Simulation summary

rev-vdW-DF2 gives one Mn atom in Ir(100) (substitutional site, top surface layer) (remark: this method missed its lab check on pure metals; the real surface reconstructs, unlike this one) an E_sub (vs. free Mn atom and solid Ir) of -4.54 eV and a segregation energy E_seg with respect to the same type of site at a depth of 3.8 Å (negative if this site is favoured) of -0.17 eV.